Simulation summary

freestanding (100)-oriented ZrO2 thin film 3 cation layers thick, cut from the ferroelectric orthorhombic Pca2_1 phase, polar c axis, bare surfaces
functional: r²SCAN+rVV10
remark: not checked against measurements; the film left that phase as it relaxed, and what it became depends on the search; the k-mesh can miss a band edge
ionisation energy (mean of both faces): 7.62 eV
electron affinity (mean of both faces): 3.62 eV
calculated band gap (counting any surface states): 4.01 eV

M-phase (P21/c) HfO2 (010) film with 3 layers of metal ions and vacuum on both sides, before adsorption
functional: HSE06 on r²SCAN+rVV10 geometries
remark: this method missed its lab check; it may have no barrier to the lower form; only metastable; the k-mesh can miss a band edge
ionisation energy (from the bulk band edge, mean of both faces): 8.90 eV